PtMo₂Se₄Te₂ (P-6m2, #187) / PBEsol (remark: doubtful: it includes the strain energy of another functional's geometry) / formation energy -0.42 eV per atom
SbGa₂NAs₂ (Imm2, #44) / LAK (remark: doubtful: it includes the strain energy of another functional's geometry) / formation energy 0.07 eV per atom
Hf₂VTe₆ (C2/m, #12) / r2SCAN+D3(BJ)-ATM / formation energy -0.78 eV per atom
Y₂NbVO₈ (I-4m2, #119) / AM05 (remark: doubtful: it includes the strain energy of another functional's geometry) / formation energy -3.12 eV per atom
Pd₃CuSn₂Sb₆ (R-3, #148) / r2SCAN / formation energy -0.19 eV per atom
Ti₃Ag₃Au (Cmcm, #63), ordered Cmcm structure with 56% unlike-atom pairs / MACE-MPA-0 (machine-learned potential) / formation energy -0.10 eV per atom
HfTi3C2Se2 (P3m1) / LDA (remark: doubtful: it includes the strain energy of another functional's geometry) / formation energy -1.24 eV per atom
Hg₅MgS₃Se₃ (P3m1, #156) / PBEsol / formation energy -0.36 eV per atom
TaCu₃ (Pmmn, #59) / BEEF-vdW / formation energy 0.14 eV per atom
CaTl₂I₄ (C2/m, #12) / r2SCAN / formation energy -1.35 eV per atom
InAl2NSb2 (Cm) / PBEsol / formation energy -0.24 eV per atom
MoGeO4 (P-421m) / PBEsol (remark: doubtful) / formation energy -1.80 eV per atom
Y2Cu2Ge (Cmmm) / r2SCAN / formation energy -0.49 eV per atom
Fe₂NiSn₃ (Cmmm, #65) / PBEsol / formation energy -0.11 eV per atom
Sr3Ca3As4Sb2 (P-62m) / SCAN (remark: doubtful: it includes the strain energy of another functional's geometry) / formation energy -1.17 eV per atom
rock-salt mercuric oxide, initial structure: rock salt / MS-PBEl / formation energy -0.01 eV per atom [experiment: HgO (montroydite (red, orthorhombic), Pnma): formation enthalpy -90.83 kJ/mol (298.15 K)]